Computed values

Formula	Symmetry	System	Functional	Mean nearest-neighbor separation [Å]	Slab thickness between the outermost nuclei [Å]	Minimum distance between any two atoms [Å]
TaNbC2	R3m	(11-20) surface, 4.6 Å film	DFT (r2SCAN)	2.103	3.075	2.075
LaSb	P4/mmm	(110)-oriented surface, t_film = 14.6 Å	DFT (r2SCAN)	3.390	12.07	3.315